compound, space group, case, theory, remark, result
hexagonal La2O3, P-3m1, "Zr on La's site next to interstitial H, charge 0, C1 but nearly Cs symmetry, local vibrational mode: the highest of 5", r2SCAN meta-GGA, the structure may be metastable in r2SCAN, isotope shift of the harmonic wavenumber (D in place of the defect's H) -299.2 cm-1; harmonic H/D wavenumber ratio (D in place of the defect's H) 1.387
gaseous MeNHNH2, -, name: methylhydrazine, binary-encounter-Bethe (BEB) theory on G0W0 levels//ωB97X-D3(BJ), not checked against measurements, "electron-impact ionization rate coefficient (Maxwellian electrons, kT = 2 eV) 2.2e-16 m³/s; electron-impact ionization rate coefficient (Maxwellian electrons, kT = 3 eV) 1.7e-15 m³/s; electron-impact ionization rate coefficient (Maxwellian electrons, kT = 5 eV) 1.1e-14 m³/s; electron-impact ionization rate coefficient (Maxwellian electrons, kT = 10 eV) 5.6e-14 m³/s"
zircon-type HfSiO4, -, "Co_Hf defect, charge -3, spin 1, about C2v symmetry, nucleus: Co with 6 O at 2.15 to 2.28 Å, part of the defect and with the most spin", PBEsol on HSE06 geometries, -, net spin on the atom (in its Voronoi cell) 1.988 electrons
"Si0.5Ge0.5(100) with Si–OH and Ge–H on every dimer, alternating sides along the dimer row", -, "O atom (in C5H2F6O2; bonded to C, and to Si of the surface; accepting an H bond from O) of reacted hexafluoroacetylacetone (enol) (inserted into a surface Ge-Si bond), coverage 0.82 per nm²", r2SCAN on r2SCAN+rVV10 geometries, one random arrangement of the alloy; other products may be lower, "Bader charge of O (ground state) -1.40 e; Bader charge of O (with the core hole, counting its charge) -0.83 e; adsorbate's gain of Bader electrons with the core hole (which overstates the charge transfer) 0.32"
amorphous oxide of In and Ga in the atomic ratio 3:1, -, "Ga atom (bonded to 5 O at 1.88 to 1.99 Å), defect-free, quenched sample 8", LAK on r2SCAN geometries, "such values missed their lab check; a learned potential made the glass; the sign means little, as η is near 1", quadrupole coupling C_Q of ⁷¹Ga 14.1 MHz
Ta, Im-3m, "Zr migration by the vacancy mechanism, path: the lowest for long-range travel, on Ta's site, paired with a vacancy of Ta", DFT (PBEsol), this method missed its lab check, lowest principal value of the saddle's elastic dipole less the ground state's orientation average (positive if it expands the crystal) -1.6 eV; middle principal value of the saddle's elastic dipole less the ground state's orientation average (positive if it expands the crystal) 0.9 eV; highest principal value of the saddle's elastic dipole less the ground state's orientation average (positive if it expands the crystal) 3.0 eV
gaseous MoF2Cl4, -, name: tetrachlorodifluoromolybdenum, G0W0@ωB97X-D3(BJ)//ωB97X-D3(BJ), not checked against measurements, "binding energy of occupied level 7 (counted from the highest, with levels of like energy grouped) 15.1 eV; binding energy of occupied level 8 (counted from the highest, with levels of like energy grouped) 15.6 eV; binding energy of occupied level 9 (counted from the highest, with levels of like energy grouped) 15.7 eV; binding energy of occupied level 10 (counted from the highest, with levels of like energy grouped) 15.7 eV; binding energy of occupied level 11 (counted from the highest, with levels of like energy grouped) 16.9 eV; binding energy of occupied level 12 (counted from the highest, with levels of like energy grouped) 18.3 eV"
gaseous BMe2(Me-amd), -, "name: (N,N'-dimethylacetamidinato)dimethylborane", binary-encounter-Bethe (BEB) theory on Hartree-Fock orbitals with an ωB97M-V threshold, not checked against measurements, electron energy at the peak of the ionization cross section 76 eV
"H-passivated GaN(0001), except at the reaction site", -, "reaction SiH3* + H* → SiH4(g) (recombinative desorption) at two neighbouring top atoms (Ga-SiH3 and Ga-H), H on three top atoms in four, 1.05 nm² cell", r2SCAN+rVV10, the saddle covers only a later part of the step; the surface rearranged as it relaxed, Bader charge of the reacting H atom at the transition state -0.67 e; Bader charge of the reacting Si atom at the transition state 2.61 e
reaction tmm* → CH2CCH2* + CH2* on Al-terminated NiAl(100), -, tmm: trimethylenemethane, RPBE//rev-vdW-DF2, not checked against measurements, reaction energy (each species adsorbed separately) 0.20 eV
amorphous oxide of In and Zn in the atomic ratio 1:5, -, "O atom (bonded to 4 Zn at 1.86 to 2.06 Å), defect-free, quenched sample 5", r2SCAN with semicore states, "such values missed their lab check; a learned potential made the glass; the sign means little, as η is near 1", quadrupole coupling C_Q of ¹⁷O -1.80 MHz
amorphous indium gallium zinc oxide with an atomic ratio of In:Ga:Zn = 1:2:1, -, "O atom (bonded to 2 In and 1 Zn; 3.29 Å from the defect) at an O vacancy (charge 0; the missing O was bonded to 1 In and 2 Ga; nearest metals Ga at 1.6 Å, In at 1.9 Å, Ga at 2.4 Å, Zn at 2.8 Å and In at 3.6 Å)", HSE06 on r2SCAN geometries, such values missed their lab check; a learned potential made the glass, quadrupole coupling C_Q of ¹⁷O 5.62 MHz
"Zr(NEtMe)4 adsorbed on Ge(100)-(2×1), with one Cl on each dimer atom", -, "coverage 0.39 per nm², intact", r2SCAN+rVV10, "the gap nearly closes, so it's sensitive to the cell and method; at best metastable, as a reacted form is lower in r2SCAN+rVV10", net Bader charge on the adsorbate 0.18 e; vacuum level shift on adsorption -0.33 eV
Si–Ge bond cleavage in Si(OH)3-GeH3 (SiGe cluster model) by HF2⁻ and NH4⁺ in aqueous solution, -, "3 further explicit waters, etchant at 1 mol/L, its parts already together, associative path", PBE0-D3(BJ)/SMD//B3LYP-D4, this method missed its lab check; ωB97M-V's barriers for Ge and SiGe are far above those from measured etch rates, "Gibbs energy barrier at 25 °C (largest rise from the reactants or any minimum reached first) 44.8 kJ/mol; log10 of the Eyring rate per bond in s⁻¹ (25 °C, 1 mol/L of preassociated etchant) 4.9"
Al3Ti, I4/mmm, "freestanding 2.28 nm thick membrane with (112) surface orientation, made, D022 structure, 10 atomic layers", r2SCAN meta-GGA, "magnetic here, unlike the bulk, perhaps spuriously; functionals differ widely on its moments", density of states at the Fermi level 0.418 states/(eV atom)
wurtzite AlN with Ga on 8.33% of the cation sites and Y on 8.33% of the cation sites, -, "stress-free, one quasi-random Al40Ga4Y4N48 cell, uniform polarization reversal through the layered hexagonal structure", r2SCAN meta-GGA, not checked against measurements, "switching barrier 256.2 meV per formula unit; energy of the reversed state relative to the start, with the dopants left in place 2.5 meV per formula unit"
amorphous oxide of In and Zn in the atomic ratio 1:1, -, "Zn atom (bonded to 5 O at 1.96 to 2.20 Å), defect-free, quenched sample 5", r2SCAN with semicore states, such values missed their lab check; a learned potential made the glass, quadrupole coupling C_Q of ⁶⁷Zn -14.5 MHz
GaP, -, "V_Ga defect, net spin 3 μB at charge 0 and 2 μB at charge -1", HISS, "the spin is unsure; the carrier changes its orbital on the way; from an extrapolated curve; such barriers missed their lab check, and real ones can be far lower", classical capture barrier from the configuration-coordinate curves (hole capture at charge -1) 0.37 eV
α-quartz SiO2(0001) with a surface F density of 9.7 nm⁻², -, "etch step (*O)SiF3 + H(g) → *O• + SiHF3(g) (H• breaking the last Si-O back bond, from the Si side; once the site has reacted with 1 HF), 1.44 nm² cell", HSE06-D3(BJ)//r2SCAN+rVV10, its electronic state is in doubt; one edge is a state of the slab's back, computed gap of the thin slab with its surface states (at the transition state) 0.87 eV
B3 (zinc blende) Al0.75Sc0.25N substitutionally doped with 2.08 cation% Si and 2.08 anion% C, -, "stress-free, one quasi-random Al35Sc12SiCN47 cell", r2SCAN meta-GGA, not checked against measurements, energy relative to the wurtzite phase 93.7 meV per formula unit
HfC, Fm-3m, "Mn_Hf defect, rich limits set by the pure elements or spontaneous vacancies, ignoring other compounds", RPBE on r2SCAN geometries, not checked against measurements, "solution energy (Hf-rich, Mn from bulk Mn) 2.68 eV; solution energy (C-rich, Mn from bulk Mn) 1.56 eV"
alpha-Al2O3, -, "Ge_Al-Hf_Al pair, charge -2, atom: Ge with 3 O at 2.04 Å and 1 Al at 2.46 Å, part of the defect", PBEsol ΔSCF on r2SCAN geometries, such values missed their lab check, core-level Ge 2p binding-energy shift (relative to Ge on Al's site at charge +1) -4.74 eV
an extra Rh atom in borophosphosilicate glass with three B and two P to 14 Si, -, "charge +2, Fermi level at mid-gap, mean over cells' lowest sites", r2SCAN+rVV10 on r2SCAN geometries, not checked against measurements; the glass is a bond-switching model, solution energy (against bulk Rh) 5.27 eV; solution energy (against a free Rh atom) -0.51 eV
CaO, Fm-3m, "decohesion between adjacent (100) planes, cut between atomic planes 2.40 Å apart, with Ca and O outermost on both sides", r2SCAN meta-GGA, -, traction (at a rigid opening of 1.4 Å) 4.96 GPa; traction (at a rigid opening of 1.9 Å) 2.46 GPa; traction (at a rigid opening of 2.6 Å) 0.86 GPa; traction (at a rigid opening of 3.6 Å) 0.21 GPa
[Ga(C6H15NO3)(H2O)5]³⁺ dissolved in water, -, "octahedral, singlet, ligand bound by 1 alcohol O, protonated at alcohol O ×2 and amine N; ligand, in any protonation state: triethanolamine", B3LYP-D4/C-PCM with no outer waters, -, highest harmonic wavenumber 3797 cm-1
amorphous indium gallium zinc oxide with an atomic ratio of In:Ga:Zn = 1:1:4, -, defect-free, r2SCAN meta-GGA, such values missed their lab check; a learned potential made the glass, mean size of the quadrupole coupling C_Q of ⁶⁷Zn (highest of 6 quenched samples) 22.3 MHz; scatter (1σ) of the mean size of the quadrupole coupling C_Q of ⁶⁷Zn (over 6 quenched samples) 1.6 MHz; mean size of the quadrupole coupling C_Q of ⁷¹Ga (mean over 6 quenched samples) 14.4 MHz; mean size of the quadrupole coupling C_Q of ⁷¹Ga (lowest of 6 quenched samples) 12.0 MHz; mean size of the quadrupole coupling C_Q of ⁷¹Ga (highest of 6 quenched samples) 15.6 MHz; scatter (1σ) of the mean size of the quadrupole coupling C_Q of ⁷¹Ga (over 6 quenched samples) 1.4 MHz
clean wz-ZnO(10-10) surface, -, "N atom (in C4H13N2Si; bonded to 2 C and Si, and to Zn of the surface) of the adsorbed product of the step SiH(NMe2)3 → SiH(NMe2)2* + NMe2*, coverage 0.75 per nm²", r2SCAN on r2SCAN+rVV10 geometries, the product may have lower forms, "Bader charge of N (ground state) -1.48 e; Bader charge of N (with the core hole, counting its charge) -1.33 e; adsorbate's gain of Bader electrons with the core hole (which overstates the charge transfer) 0.21"
"reactant complex of the gas-phase abstraction by NH2 from Sc(N(CH3)2)3, giving Sc(CH3NCH2)(N(CH3)2)2 and NH3", -, doublet, ωB97M-V//ωB97X-D3(BJ), not checked against measurements, enthalpy at 298 K relative to the separated reactants -181.3 kJ/mol
La2Si2O7 (amorphous), -, "reaction La-O + NH3 → La-NH2 + H-O of one molecule with one La-O bond, at one 2.68 Å bond picked as typical, with the attacked La bonded to 7 O, and the leaving O to 1 Si and 3 La at angles of 88°, 102° and 105° to the bond", transition-state theory on r2SCAN+rVV10, "not checked against measurements; a learned potential made the glass; other bonds change too; the search is unsure in glasses with a metal; rough, as the saddle's unstable mode wasn't resolved; includes a lasting rearrangement of the glass; a higher saddle may lie on the way; no tunnelling or back reaction", "log10 of the rate per bond in s⁻¹ (in equilibrium with the gas at 1 bar, 400 °C) -9.1; log10 of the rate per bond in s⁻¹ (in equilibrium with the gas at 1 bar, 900 °C) -3.3"
"a 2-atom Nb cluster on Si(111), with one CH3 on each top Si atom", -, unreacted with the surface, r2SCAN+rVV10, this method missed its lab check; rests on an intact structure that is metastable against reacting with the surface, energy of the heaped or upright form less the flat-lying form 0.17 eV
CH4 adsorption complex on clean Cu(110), -, "coverage 0.93 per nm², intact", vdW-DF2, the same calculation in r2SCAN+rVV10 missed its lab check, adsorption energy (negative if bound) -0.12 eV
gaseous AlMe2(iPr-amd), -, "name: (N,N'-diisopropylacetamidinato)dimethylaluminium", B2GP-PLYP-D3(BJ)//ωB97X-D3(BJ), not checked against measurements; the ion is at best metastable; a dipole-bound anion wouldn't show in this basis, adiabatic electron affinity -0.69 eV